Simulation summary

monoclinic Ag3Al (C2/c), (001) facet, 4.7 Å slab
functional: r2SCAN+D3(BJ)
work function: 4.48 eV

CaNiAsN (P4/nmm), (100) surface, 7.3 Å film
functional: BEEF-vdW
work function: 3.44 eV

La3Ir, (100) slab, ~11 Å thick
functional: HSE12s
work function: 2.93 eV

VCoAs (Pnma), (001) surface, 6.8 Å film
functional: PBEsol
work function: 4.27 eV

cubic Rh2CoAl (Fm-3m), (110) facet, 8.3 Å slab
functional: r2SCAN
work function: 4.77 eV

MgY2Se3, (001) slab, ~9 Å thick, indexed on the ordered crystal's axes
functional: PBEsol
work function: 2.40 eV

TiAg, (101) slab, approximately 14 Å thick, with Cd on the outermost Ag sites
functional: BLYP
work function: 3.35 eV

Ni3P (Cmcm), (001) surface, 9.9 Å film
functional: r2SCAN
work function: 4.11 eV

orthorhombic Ta5Co (Cmmm), (100) facet, 9.1 Å slab
functional: N12
work function: 4.31 eV

tetragonal W2Rh3Zn (P4/mmm), (110) facet, 3.9 Å slab
functional: r2SCAN+SOC
work function: 4.68 eV

VPt3, (001) slab, t_film ≈ 9 Å, surface ∥ parent {0001}_hex, Pd replacing the outermost Pt
functional: r2SCAN
remark: doubtful
work function: 4.88 eV

cubic BaAuGa (P2_13), (001) facet, 13.8 Å slab
functional: HSE06
work function: 2.72 eV

Mg3RhPt2In3 (P-62m), (10-10) surface, 13.3 Å film
functional: HSE12
work function: 4.08 eV

Hf3SiN, (110) slab, ~10 Å thick, indexed on the ordered crystal's axes
functional: r2SCAN
work function: 3.70 eV

rhombohedral TiNbC (R3m), (11-20) facet, 7.7 Å slab
functional: r2SCAN
work function: 3.18 eV

tetragonal Hf2RuPdBi2 (I-42d), (010) facet, 9.0 Å slab
functional: PBEsol
work function: 4.02 eV

tetragonal PtCu (I4_1/amd), (001) facet, 15.2 Å slab
functional: PBEsol
work function: 5.47 eV

tetragonal BaRh2GeP (I4mm), (100) facet, 8.0 Å slab
functional: r2SCAN+D3(BJ)-ATM+SOC
work function: 3.89 eV

rhombohedral Sc4Ru3Ga (R-3m), (10-10) facet, 3.9 Å slab
functional: HSEsol
work function: 3.13 eV

cubic Zr2MoRh (Fm-3m), (110) facet, 9.2 Å slab
functional: HSE06
work function: 4.09 eV

calcium-intercalated graphite (CaC6), (10-10) facet, 6.2 Å slab
functional: r2SCAN
work function: 3.21 eV

orthorhombic Ca2Cu3O5 (Cmmm), (100) facet, 7.7 Å slab
functional: HISS
work function: 5.12 eV

rhombohedral CoPtGe4 (R-3m), (11-20) facet, 4.1 Å slab
functional: r2SCAN
work function: 4.55 eV

tetragonal ScGeTe (P4/nmm), (100) facet, 13.4 Å slab
functional: r2SCAN
work function: 4.55 eV

monoclinic Fe2Pt2Ni3 (C2/m), (100) facet, 8.1 Å slab
functional: BEEF-vdW
work function: 4.75 eV

trigonal Ru3RhPt2 (P3m1), (11-20) facet, 4.1 Å slab
functional: HSE06
work function: 4.74 eV

tetragonal CoAgAl2 (I-4m2), (100) facet, 9.1 Å slab
functional: r2SCAN
work function: 4.51 eV

orthorhombic WRu6Al5 (Cmmm), (010) facet, 12.7 Å slab
functional: WC
work function: 4.57 eV

tetragonal CaPd2GeSi (I4mm), (100) facet, 8.4 Å slab
functional: r2SCAN
work function: 4.10 eV

hexagonal AlB2 (P6/mmm), (11-20) facet, 4.5 Å slab
functional: r2SCAN+D3(BJ)
remark: doubtful
work function: 5.02 eV

tetragonal Nb6WRh (I4/mmm), (100) facet, 9.1 Å slab
functional: rev-vdW-DF2
work function: 4.73 eV

tetragonal SrAg2Al2 (P4/nmm), (110) facet, 4.4 Å slab
functional: HSE12s
work function: 3.38 eV